First-principles data

Experiment gives unstrained NaO4I (scheelite structure, I41/a) a static permittivity of 6.3 (polycrystal, 298 K). According to PBEsol, scheelite-type NaO4I (I41/a) (+0.5% biaxial strain in the (001) plane) has an ε$_{s}$ of 9.
In the lab, LiNbO3 (R3c) shows a static permittivity of 28 (single crystal, along polar axis). According to PBEsol, ferroelectric LiNbO$_{3}$ (R3c) has an ε$_{s}$ of 39.
According to PBEsol, Ba2HfO4 (I4/mmm) (-1% biaxial strain in the (110) plane) has an ε$_{s}$ of 32.
According to PBEsol, ScGaAl2O6 (P-3m1) has an ε$_{s}$ of 15.
At the PBEsol level, Mg$_{2}$SnSiN$_{4}$ (I$\bar{4}$) (+2% [001] uniaxial strain, lateral dimensions fixed) shows an ε$_{s}$ of 10.
At the r2SCAN level, CsLiHgTe$_{2}$ (I$\bar{4}$m2) (remark: doubtful) shows an ε$_{s}$ of 13.
According to PBEsol, orthorhombic BeSiN$_{2}$ (uniaxially strained by -0.8% along [010]) has an ε$_{s}$ of 9.
According to PBEsol, Na$_{3}$BrI$_{2}$ (Imm2) has an ε$_{s}$ of 4.